formula	case	method	remark	result
SrO-terminated tetragonal SrTiO3(001), hydroxylated and reconstructed, with bridging OH (two Sr each) and lattice OH, and Br in place of 5.0 OH per nm²	cell area 1.21 nm²	r2SCAN+rVV10	a rebuilt layer, which a real surface needn't reach	mean Bader charge of added Br bonded to 4 Sr -0.79 e; average Br–Sr bond length of added Br bonded to 4 Sr 3.150 angstrom
rutile GeO2 with 0.9 substitutions per nm² (2 Cl for one O) on its originally clean (110) facet	cell area 1.07 nm²	r2SCAN+rVV10	sensitive to the slab's thickness	mean Bader charge of added Cl bonded to 1 Ge -0.54 e; average Cl–Ge bond length of added Cl bonded to 1 Ge 2.162 angstrom
a rearranged form of amorphous Si3N4 with F and NH, after adsorbing 6.9 HF per nm²	1.16 nm² cell	r2SCAN+rVV10	a rebuilt layer, which a real surface needn't reach; one patch of a glass that a learned potential made	mean Bader charge of added F bonded to 1 Si -0.87 e; average F–Si bond length of added F bonded to 1 Si 1.587 angstrom
initially clean Nb(110) after adsorption of 6.5 S atoms per nm²	cell area 0.92 nm²	r2SCAN+rVV10	-	mean Bader charge of added S bonded to 3 Nb -0.96 e; average S–Nb bond length of added S bonded to 3 Nb 2.465 angstrom
ZrN(100) slab, initially bare, with F surface coverage of 1.2 atoms per square nanometre	cell area 0.84 nm²	r2SCAN+rVV10	-	mean Bader charge of added F bonded to 1 Zr -0.76 e; average F–Zr bond length of added F bonded to 1 Zr 1.963 angstrom
HF-loaded (7.6 per nm²) GaN(0001) with 75 % F coverage relative to top-layer Ga	cell area 1.05 nm²	r2SCAN+rVV10	a rebuilt layer, which a real surface needn't reach; the polar slab has an unscreened field	mean Bader atomic charge q_B of added F bonded to 2 neighboring Ga, one or more of them over 0.6 Å higher than the F -0.78 e; mean length of the bonds from added F to its Ga neighbours (2 bonded, one or more over 0.6 Å higher than the F) 1.967 angstrom